Calculated properties

When the etch step (*N)2(*NH)SiF + HF(g) + NH3(g) → (*N)2SiF2···*NH2 + NH3(g) (HF adding across the Si-N back bond (to *NH), with NH3 as the proton's relay) on β-Si3N4(0001) with 6.0 OH and 6.0 NH per nm² (1.50 nm² cell) is calculated with ωB97M-V//r2SCAN+rVV10 with a CCSD(T) cluster correction (remark: not checked against measurements; a proton is already shared or passed in the adsorbed state; the surface is metastable, as it has a lower form), the co-adsorption energy of both molecules before reaction (negative if bound) is -1.24 eV.